DFT results

[PBEsol] Co2W in Fd-3m, spins alternating (001) planes: ρ = 14.40 g/cm3, mean distance to the closest neighbouring atom = 2.441 angstrom
[BEEF-vdW] Al4Co5Ge in P4/mmm, no spin: DOS near E_F (about ±0.4 eV) = 0.632 states/eV per atom
[r2SCAN] Y2PdCu3Ga4 in P-4m2: DOS near E_F (about ±0.2 eV) = 0.465 states/eV per atom
[PBEsol] AlCu6 in C2/m: average Al-site bond length (12 nearest neighbors) = 2.567 angstrom
[optB88-vdW] AuBiGe4Sb4 in P2, at 3 GPa: cell volume per atom = 25.3 Å3/atom
[r2SCAN] TiRuAl3 in P3m1: ρ = 4.532 g/cm3, mean distance to the closest neighbouring atom = 2.562 angstrom, length of lattice vector a = 4.281 angstrom, c = 5.306 angstrom, average Ru-site bond length (11 nearest neighbors) = 2.683 angstrom
[r2SCAN] Cl6SnZn in R-3, +3% biaxial strain in the (0001) plane: cell volume per atom = 24.0 Å3/atom
[MS-B86bl] PbSeSnTe in Pmm2, -1.5% uniaxial strain along [100]: cell volume per atom = 31.3 Å3/atom
[r2SCAN] AlCo4Mn3 in Cmmm, Cmmm order with 42% unlike pairs: E_form = -0.26 eV atom⁻¹
[r2SCAN+D3(BJ)] C11H7AuIN in P-1, at 4 GPa (remark: without LO-TO splitting): highest Γ-point phonon frequency = 3246 cm-1
[SOGGA] HgZr4 in C2/m: DOS near E_F (about ±0.2 eV) = 1.042 states/eV per atom
[BEEF-vdW] Pt3AuCd4 in P4/mmm: DOS near E_F (about ±0.2 eV) = 0.274 states/eV per atom
[r2SCAN] GeO8SiTi2 in I-4m2, on the lattice of Hf2SiGeO8: mean distance to the closest neighbouring atom = 1.775 angstrom, average Ti-site bond length (8 nearest neighbors) = 2.171 angstrom
[HSE06] YZrNO2 in I212121: length of lattice vector a = 5.636 angstrom, unit-cell edge length b = 5.778 angstrom, c = 8.116 angstrom, ρ = 5.683 g/cm3, mean distance to the closest neighbouring atom = 2.143 angstrom, smallest first-neighbour distance of nitrogen = 2.056 angstrom
[HISS] Ta2W3Co4 in P-3m1, on the lattice of Ta2W3Mo4: calculated band gap = 0.00 eV
[r2SCAN] FeGaZn in Pmmm (remark: doubtful): cell volume per atom = 15.8 Å3/atom
[vdW-DF3-opt1] AlO3Sn in P-31m: calculated minimum direct band gap = 2.013 eV
[rev-vdW-DF2] Pt4S7Se3W in P3m1: E_form = -0.42 eV atom⁻¹
[PBEsol] AlCoMnPt in F-43m, -0.5% biaxial strain in the (110) plane: DOS near E_F (about ±0.2 eV) = 0.237 states/eV per atom, mean magnitude of the group velocity on the Fermi surface = 6.845 10⁵ m/s, spin polarisation in the vicinity of the Fermi level = 80.46 %, highest spin moment of any atom = 3.353 μB, magnetocrystalline anisotropy energy E_MCA (positive favors an easy axis) = 0.028 meV per atom, K_u = 0.353 MJ/m³
[LDA] Y2FeCo3 in R-3m: magnetization M = 0.57 μB/atom
[MACE-MPA-0 (machine-learned potential)] TiNb2AlC2 in P63/mmc, on the lattice of TiMo2AlC2: elastic constant C44 = 186.8 GPa, Poisson's ratio ν_H in the Hill approximation = 0.288, isotropic aggregate V_P = 8.992 km/s, polycrystalline shear wave velocity = 4.904 km/s, Debye temperature (elastic) = 708.7 K
[PBEsol] FeNiPd in I4mm: lowest q = 0 optical phonon frequency ν_opt (minus sign if imaginary) = 143.8 cm-1
[MN15-L] Ti5TaSiC3 in P3m1: 589 nm reflectivity = 51.62 %, n(589 nm) = 3.070, extinction coefficient k at 589 nm = 2.969, n(193 nm) = 1.685, extinction coefficient k at 193 nm = 1.978
[HSE06] HfTiNbGe in P4mm: DOS near E_F (about ±0.2 eV) = 0.560 states/eV per atom, mean magnitude of the group velocity on the Fermi surface = 4.059 10⁵ m/s, isotropic shear modulus μ (Hill approximation) = 49.65 GPa, modulus of elasticity (Hill average) = 133.2 GPa, elastic constant C11 = 181.7 GPa, elastic constant C12 = 142.1 GPa
[PET-OMat-S (machine-learned potential)] NiRuSc2 in Fm-3m: E_form = -0.55 eV atom⁻¹
[r2SCAN] Mg2P2Sr in I4/mmm, on the lattice of BaMg2P2: calculated band gap = 1.17 eV
[r2SCAN] Si2Ta2V in P4/mbm: ρ = 10.50 g/cm3, mean distance to the closest neighbouring atom = 2.475 angstrom, length of lattice vector a = 6.460 angstrom, c = 3.554 angstrom, average V-site bond length (4 nearest neighbors) = 2.531 angstrom
[r2SCAN] CuLa3O6 in P2/m: cell volume per atom = 14.8 Å3/atom
[r2SCAN] Cd2K2Rb2SiSn in Amm2: cell volume per atom = 37.5 Å3/atom
[PBEsol] Ag8Ga in I4/mmm: DOS near E_F (about ±0.2 eV) = 0.299 states/eV per atom
[PBEsol] CrVNbN3 in I4mm (remark: doubtful): DOS near E_F (about ±0.2 eV) = 0.633 states/eV per atom, spin polarisation in the vicinity of the Fermi level = -13.93 %, highest spin moment of any atom = 2.110 μB, magnetocrystalline anisotropy energy E_MCA (positive favors an easy axis) = 0.007 meV per atom, K_u = 0.115 MJ/m³, orbital part of the moment on the most strongly magnetic element = -0.035 μB
[PBEsol] NbU2 in P6/mmm: elastic constant C13 = 72.78 GPa, elastic constant C33 = 341.5 GPa, elastic constant C44 = 107.8 GPa, Poisson's ratio ν_H in the Hill approximation = 0.213, isotropic aggregate V_P = 4.318 km/s, polycrystalline shear wave velocity = 2.607 km/s